Simulation summary

MgO, F–H defect pair (F_O–H_i), charge +1, spin 1/2, about C3v symmetry, nucleus: Mg with 1 H at 1.90 Å and 5 O at 1.99 to 2.16 Å, 1.9 Å from the atom with the most spin, mean of 3 alike by r²SCAN on HSE06 geometries (remark: this charge is never the stable one) → magnesium-25 quadrupole coupling constant eQV_zz/h 4.40 MHz, Voronoi spin population of the atom 0.004 electrons
AlN, Mg–H defect pair (Mg_Al–H_i), charge -1, spin 1/2, about Cs symmetry, nucleus: Mg with 4 N at 2.02 to 2.05 Å, part of the defect, 2.32 Å from the atom with the most spin by PBEsol on HSE06 geometries (remark: this charge is never the stable one) → magnesium-25 quadrupole coupling constant eQV_zz/h 2.24 MHz, Voronoi spin population of the atom 0.000 electrons
GaP, Mg–H defect pair (Mg_Ga–H_i), charge -1, spin 1/2, about Cs symmetry, nucleus: Mg with 1 H at 2.13 Å and 4 P at 2.44 to 2.49 Å, part of the defect, 3.92 Å from the atom with the most spin by PBEsol on HSE06 geometries (remark: this charge is never the stable one) → magnesium-25 quadrupole coupling constant eQV_zz/h 5.86 MHz, Voronoi spin population of the atom 0.029 electrons
sapphire (Al2O3), Mg–Y defect pair (Mg_Al–Y_Al), charge +2, spin 3/2, about C1 symmetry, nucleus: Mg with 5 O at 1.89 to 2.41 Å, part of the defect, 2.52 Å from the atom with the most spin by HSE06 → magnesium-25 quadrupole coupling constant eQV_zz/h 16.5 MHz, EFG asymmetry (V_xx − V_yy)/V_zz 0.36, Voronoi spin population of the atom -0.001 electrons, s-orbital spin population in the atom's PAW sphere -0.002 electrons, atomic p spin population ρ_p (PAW sphere) -0.002 electrons